Calculated properties

- Cu$_{5}$Pb$_{2}$Sn$_{4}$ (space group P-3m1, #164): r2SCAN+rVV10 computed band gap 0.0 eV
- Fe$_{3}$NiAl$_{4}$ (space group Pmma, #51): r2SCAN computed band gap 0.0 eV
- Sr$_{4}$Sb$_{2}$O (space group Pnma, #62): HSE06 with spin-orbit coupling computed band gap 1.6 eV
- KNa11Rh6F36 (space group P1): HSE06 computed band gap 2.2 eV
- NaSrGaTeO6 (space group I-4): DD-r2SCANH with spin-orbit coupling computed band gap 3.8 eV
- CaY$_{4}$Pt$_{3}$ (space group I4/mcm, #140): r2SCAN computed band gap 0.0 eV
- La$_{8}$Ti$_{7}$IrNb$_{7}$MoO$_{48}$ (space group P1, #1), start: r²SCAN: GW (G₀W₀@r2SCAN) computed band gap 2.1 eV
- KNa2As (space group Fm-3m): HSE06 computed band gap 1.2 eV
- Sr$_{16}$PaRuTa$_{6}$O$_{24}$N$_{8}$ (space group P1, #1): r2SCAN computed band gap 0.7 eV
- HfFeOs$_{2}$Al$_{2}$ (space group P-3m1, #164): r2SCAN computed band gap 0.0 eV
- Ba2Mg(BO3)2 (space group R-3m): HSE06 computed band gap 6.7 eV
- Zr$_{3}$GeO$_{8}$ (space group I-42m, #121): HSE06 computed band gap 5.7 eV
- Dy$_{2}$O$_{2}$(O$_{2}$) (space group P-3m1, #164): HSE06 (remark: 4f levels left out) computed band gap 4.7 eV
- CaPbMg$_{14}$Te$_{16}$ (space group P-4m2, #115): G0W0 with spin-orbit coupling computed band gap 2.3 eV
- Sr2IrO4 (space group P-62m): HSE06 computed band gap 1.4 eV [experiment: Sr2IrO4 (I41/acd): optical gap = 0.3 eV (298 K, approximate value, optical conductivity)]
- Cs3Mo2N5 (space group I41): HSE06 computed band gap 2.5 eV